We ran HSE06 on Cu on Zn's site next to In on Zn's site in wurtzite ZnO [P63mc] (charge +1, spin 1/2, about C1 symmetry, nucleus: Zn with 4 O at 1.94 to 2.00 Å, 3.34 Å from the atom with the most spin) (remark: the isotropic part lacks core polarization) and found that its isotropic ⁶⁷Zn hyperfine coupling a is -1.82 MHz and its axial ⁶⁷Zn hyperfine coupling b (A∥ = a + 2b) is 0.17 MHz.